Computed values

1. monoclinic FeNb2S5Te (Cm, No. 8): PBEsol+DMFT calculated VBM–CBM gap 0.0 eV
2. WSn2S4Se2 (P1), Cm order: r²SCAN+rVV10 calculated VBM–CBM gap 0.0 eV
3. cubic BaO6RuSrTi (F-43m, No. 216): MS-PBEl calculated VBM–CBM gap 0.0 eV
4. rhombohedral Mo3Ru4Zn (R-3m, No. 166): optB86b-vdW calculated VBM–CBM gap 0.0 eV
5. trigonal Au2BiIn5Ni2 (P3m1, No. 156): r²SCAN+rVV10 calculated VBM–CBM gap 0.0 eV
6. L12 Ir3V: r2SCAN calculated VBM–CBM gap 0.0 eV
7. Ag5Au2 (I4/mmm), +2% biaxial strain in the (100) plane: HSE06 calculated VBM–CBM gap 0.0 eV
8. monoclinic CdMg2Se4Sn (C2/m, No. 12), at the lattice parameters of Mg2SnZnSe4: r²SCANh calculated VBM–CBM gap 0.9 eV
9. La3Y2AlO9 (P3m1), on the lattice of La3Y2ScO9: BEEF-vdW calculated VBM–CBM gap 2.6 eV
10. orthorhombic Ca2Ga2O5 (Ima2, No. 46), (001) plane strained biaxially by +1%: HSEsol calculated VBM–CBM gap 3.7 eV
11. Pb4Sn3Te7 (R3m): HSE06 calculated VBM–CBM gap 0.7 eV
12. CaVI4 (P2/m): r²SCAN+D3(BJ) calculated VBM–CBM gap 2.0 eV